First-principles data

r²SCAN run on O_N at an interfacial N dangling bond with Al2Ga back-bonds in Si₃N₄ on the polar faces of Al₀.₂₅Ga₀.₇₅N, depth 1.0 Å in the Al₀.₂₅Ga₀.₇₅N, N-polar (0001̄) face against Si₃N₄, interface 2 (remark: one site in one model; shallow levels aren't counted) finished: defect charge q stable over the whole Al₀.₂₅Ga₀.₇₅N bandgap = 0.00 e